Calculated properties

HSE06@PBE gives the (110) surface of CaF2 (space group Fm-3m) (9.4 Å film) a conduction band minimum below the vacuum level of 0.78 eV.

GGA-PBEsol gives the Pd2Si(10-10) surface (space group P-62m) (d_slab = 5.6 Å) (remark: doubtful: it includes the strain energy of another functional's geometry) a surface energy of 1.86 J m-2.

PBE+D3(BJ) predicts that a 2D form of InGaSeTe (space group R3m) (1 ML) has a formation enthalpy of -0.28 eV/atom.

GGA-PBEsol gives Zr substituting for Ta (site 2 of 2) in Ta2NbWC4 (space group P3m1) (1 in 8) a D(E) averaged from about 0.4 eV below to about 0.4 eV above EF of 0.237 states/eV per atom.

GGA-PBEsol gives the scheelite-type HfGeO4(001) surface (d_slab = 10.6 Å) a calculated VBM–CBM gap of 3.40 eV.

GGA-PBE predicts that Ge(As) in Al2PAs (space group R3m) (1 out of 7) has a unit cell dimension a of 3.965 Å, a lattice constant c of 19.65 Å, an average nearest-neighbor distance at the 4-coordinate dopant site of 2.463 Å and a volume change per atom of 0.382 %.

r²SCAN gives PbSiC2 (space group P3m1) a unit cell dimension a of 3.395 Å and a lattice constant c of 16.97 Å.

GGA-PBEsol gives V(Cu) (q = 0) (site 1 of 2) in ScCu3In2O6 (space group C2/m) (simulation box of 36 atoms) a mean radial displacement of the defect's first coordination shell (positive outward) of 0.033 Å and a largest displacement of a host atom of 0.126 Å.

MACE-MPA-0 (machine-learned potential) gives the ZrGa2-type TiAl2(010) surface (d_slab = 6.0 Å) a surface energy of 1.67 J m-2.

LDA gives Ta3Mo5 (space group Im-3m) a bulk modulus B of 265 GPa.

In the lab, CdTe (F-43m) shows an ionisation energy of 5.9 eV (photoemission threshold). GGA-PBE predicts that the wurtzite CdTe(11-20) surface (space group P63mc) (d_slab = 9.2 Å) has an ionization energy of 5.35 eV.

SCAN predicts that Tl2ZnICl3 (space group P21) (remark: doubtful: it includes the strain energy of another functional's geometry) has an energy relative to the composition-weighted average of Tl2ZnI4 and Tl2ZnCl4 in their P21 forms of 16.39 meV/atom.

HSE06@PBE gives the (11-20) surface of SnSi5 (space group P3m1) (8.0 Å film, hydrogen-capped) a calculated Eg (direct) of 1.788 eV.

rigid-ion Morse (force field) gives the MgZnO2(11-20) surface (space group R3m) (d_slab = 8.2 Å) a surface energy of 1.28 J m-2.

HSE06@PBE predicts that a thin film exposing the (11-20) face of CdHgS2 (approximately 8 Å thick, {110} in cubic notation, with tellurium replacing the outermost sulfur) has a calculated VBM–CBM gap of 1.38 eV.

GGA-PBEsol predicts that Br substituting for Se (site 2 of 2) in As4SeS (space group P3m1) (1 in 6) (remark: doubtful: it includes the strain energy of another functional's geometry) has a ΔE_sub of -0.83 eV.